DFT results

crystal; space group; theory; softest optical mode frequency at q = 0 (negative if unstable) [cm⁻¹]
TiRuO4; P21/c; PBEsol; -134.7
Nb2WCN2; P-6m2; PET-MAD-S 1.6 (machine-learned potential); 119.6
NbPtPd4; Cmmm; PET-OMat-S (machine-learned potential); 97.40
WMo2O6; P42/mnm; PBEsol; 135.1
Hf3Ni2Si4; C2/m; SevenNet-l3i5 (machine-learned potential); 69.33
WPt5; R32; PBEsol; 76.66
Sc3HfPd4; R-3m; SevenNet-0 (machine-learned potential); 25.25
Ni3Ge2; Pmma; MACE-MPA-0 (machine-learned potential); 59.75